Calculated properties

At the PBEsol+D3 level, BiAlF6 (R-3) (at 12 GPa) (remark: without LO-TO splitting) shows a highest zone-center phonon frequency of 646 cm-1.
According to r2SCAN, Ga2InAlN2As2 (Pm, no. 6) (+1.5% biaxial strain in the (001) plane) (remark: without LO-TO splitting) has a highest zone-center phonon frequency of 575 cm-1.
At the PBEsol level, D019 Ti3In (P63/mmc) (remark: without LO-TO splitting) shows a highest zone-center phonon frequency of 267 cm-1.
According to PBEsol, HfZrMoPd (P4mm) (remark: without LO-TO splitting) has a highest zone-center phonon frequency of 219 cm-1.
At the PBEsol level, LaRbSTe (R3m, no. 160) (remark: without LO-TO splitting) shows a highest zone-center phonon frequency of 200 cm-1.
According to PBEsol, Cs3AsS3 (R3m, no. 160) (remark: without LO-TO splitting) has a highest zone-center phonon frequency of 359 cm-1.
At the PBEsol level, PdCsO6Cl (P312, no. 149) (remark: without LO-TO splitting) shows a highest zone-center phonon frequency of 709 cm-1.
At the r²SCAN+D3(BJ)-ATM level, ZrAg3KSe4 (P-43m, no. 215) (remark: without LO-TO splitting) shows a highest zone-center phonon frequency of 286 cm-1.
At the SOGGA level, TlLi3 (Fm-3m, no. 225) (at 3 GPa) (remark: without LO-TO splitting) shows a highest zone-center phonon frequency of 393 cm-1.
According to SevenNet-l3i5 (machine-learned potential), Nb5Ru (P4/mmm) (remark: without LO-TO splitting) has a highest zone-center phonon frequency of 206 cm-1.
At the PET-OMAD-S (machine-learned potential) level, IrSrGe2 (R-3m, no. 166) (remark: without LO-TO splitting) shows a highest zone-center phonon frequency of 198 cm-1.
According to HSE06, GaIn3SeS3 (Pm, no. 6) (-2% biaxial strain in the (001) plane) (remark: without LO-TO splitting) has a highest zone-center phonon frequency of 352 cm-1.